First-principles data

Within r²SCAN+rVV10, the reaction Si-CH3 + H2S → Si-SH + CH4 of one molecule with one Si-CH3 bond in organosilicate glass (SiCOH) with one methyl group to each Si (modelled as Si22C22O33H66) (at one 1.84 Å bond picked as typical, with the attacked Si bonded to O at 1.62, O at 1.63, O at 1.63 and C at 1.84 Å, and the leaving C to 3 H and 1 Si at angles of 111°, 111° and 111° to the bond, in the product) (remark: the glass is a bond-switching model) is found to have an internuclear distance r between the attacked silicon and the sulfur of the attacking molecule of 2.12 angstrom.

The reaction N-SiH2(NEt2)* + NH2 → N-SiH2(NH2)* + NEt2 (ligand's substitution by a radical; following N-H* + SiH2(NEt2)2 → N-SiH2(NEt2)* + HNEt2; the grafted Si is bonded to one NH of the surface) on β-Si3N4(0001) surface with 6.0 NH2/nm² and 6.0 NH/nm² (surface supercell of 1.50 nm²) was studied in HSE06-D3(BJ)//r²SCAN+rVV10 with a ωB97M-V cluster correction (remark: not checked against measurements), where its ΔE‡ (from the start of the path) equals 0.32 eV, its apparent activation energy (TS relative to the separated reactants) equals 0.04 eV, its ΔE‡_rev (adsorbed products) equals 0.81 eV and its effective energy barrier including the desorption step (largest climb from any state to any later state) equals 0.32 eV.

The nearest metal to an H on metal at an O vacancy holding one H (charge -1; with two electrons trapped on metals) in In-Ga-O in the amorphous phase (In:Ga at. ratio 3:1) was studied in LAK on r²SCAN geometries (remark: such values missed their lab check; a learned potential made the glass; most sites may ionize in a larger cell; some sites aren't minima in HSE06; some sites include a lasting rearrangement of the glass; most sites are probably less stable than at charge +1), where its mean absolute ⁷¹Ga quadrupolar coupling constant C_Q over 7 sites where that atom is Ga equals 16.4 MHz, its lowest gallium-71 quadrupolar coupling magnitude C_Q across 7 sites where the atom is gallium equals 10.7 MHz, its ⁷¹Ga nuclear quadrupole coupling constant C_Q (largest absolute value, 7 sites with Ga in that position) equals 22.9 MHz and its 1σ width of the distribution of ⁷¹Ga quadrupolar coupling magnitudes C_Q over 7 sites where that atom is gallium equals 4.1 MHz.

Within RPBE//rev-vdW-DF2, the reaction CH4* → CH3* + H* on Al/Rh-terminated RhAl(110) precovered with 7.9 CH3 per nm² (1.01 nm² cell) (remark: not checked against measurements) is found to have a reaction energy for separately adsorbed reactants and products of 2.42 eV.